DFT results

formula; symmetry; functional; directionally averaged hole effective mass (harmonic mean) [m_e]
Ge3 Si7; Cm, no. 8; GFN1-xTB (tight binding); 0.230